DFT results

formula, space group, functional, intrinsic resistivity at 300 K [μΩ·cm], observed
fcc Cu, -, PBEsol, 1.7, "resistivity = 1.72 μΩ cm (fcc, 293 K)"
Be, #194, r²SCAN, 3.2, "resistivity = 4 μΩ cm (298 K, conductivity)"